Calculated properties

* Ge, vacancy neighboring an interstitial H atom, at the measured lattice, charge -2, spin 1/2, about Cs symmetry, nucleus: Ge with 4 Ge at 2.45 to 2.46 Å, 4.27 Å from the atom with the most spin, mean of 2 alike: r²SCAN on HSE06 geometries (remark: probably depends on the cell's size; sensitive to the k-mesh; the isotropic part lacks core polarization) a_iso(⁷³Ge) -4.46 MHz, anisotropic ⁷³Ge hyperfine coupling constant b (A∥ = a + 2b) -1.23 MHz